Calculated properties

## IrF$_{6}$* → IrF$_{5}$* + F* elementary reaction on Si-terminated IrSi ((011) facet, axes b < a < c) with an Cl precoverage of 7.6 per nm², slab cell with a surface area of 1.57 nm²
rev-vdW-DF2 results
remark: this method missed its lab check on clean surfaces' barriers; the barrier may be too high, as the path starts above the reactants' lowest state; the layer rearranges into a higher form than its reference, and a lower one may exist; the saddle is mainly another motion than the bond's breaking; the clean surface's value is doubtful
transition-state destabilisation relative to the clean surface, both energies referenced to the gas (positive = less stable): 2.15 eV

## alpha-quartz silicon(IV) oxide, K$_{i}$-Mg$_{Si}$ associate, ground-state structure at each charge state q
hybrid DFT (HSE06) results
remark: depends on the cell's size; not checked against measurements
ΔV$_{rel}$ (q = -1, E$_{F}$ = E$_{V}$): 54.7 Å³
relaxation volume in charge state -1 with the Fermi level at the conduction band minimum: 37.9 Å³
linear strain dependence of the formation energy under in-plane biaxial tension on (001), defect charge -1, Fermi level pinned at the valence band edge: -232 meV/%
strain derivative of the defect formation energy for uniaxial stress along [100] (tensile strain positive), charge state -1, E$_{F}$ at the VBM, minimum over defect orientations: -156 meV/%
strain coefficient of the formation energy (tension positive) for uniaxial loading along [100] with free lateral relaxation, most positive over orientations, charge -1, Fermi level at E$_{V}$: -40 meV/%